Computed values

crystal, symmetry, theory, formation energy [eV per atom]
Ga5N3P2, R-3m, r2SCAN+SOC, 0.10